Formula & Case & Method & Remark & Lower bound of the base-10 logarithm of the relative uptake rate on chlorine-terminated SiGe versus SiO2 at 400 °C & Lower bound of the base-10 logarithm of the relative uptake rate on chlorine-terminated SiGe versus SiO2 at 500 °C & Lower bound of the base-10 logarithm of the relative uptake rate on chlorine-terminated SiGe versus SiO2 at 600 °C & High end of the range of log10 uptake rate ratios for Cl-capped SiGe over SiO2 at 400 °C & High end of the range of log10 uptake rate ratios for Cl-capped SiGe over SiO2 at 500 °C & High end of the range of log10 uptake rate ratios for Cl-capped SiGe over SiO2 at 600 °C \\
\hline
Si0.5Ge0.5(100)-(2×1) with one Cl on each dimer atom versus amorphous SiO2 with 4.1 OH per nm² & initial uptake of SiH3Cl with no inhibitor, 10 Pa precursor partial pressure & transition-state theory on HSE06-D3(BJ)//r2SCAN+rVV10 (no better than guessing on published processes) & r2SCAN+rVV10 missed its lab check on sticking probabilities; first steps on ideal surfaces, not a film's selectivity; one patch of a glass that a learned potential made; the limits are for a further step that takes 1 s or no time; the slab has a lower form; this approach missed its lab check on selectivity; uptake on Cl-terminated SiGe may be too low & -17.2 & -16.7 & -16.4 & -4.9 & -4.2 & -3.7 \\